crystal; space group; theory; states at the Fermi level per eV per atom of its element (Rh 4d); states at the Fermi level per eV per atom of its element (Pd 4d); states at the Fermi level per eV per atom of its element (Sn 5s); states at the Fermi level per eV per atom of its element (Sn 5p)
MgRhPdSn; F-43m; r2SCAN; 0.90; 0.33; 0.065; 0.56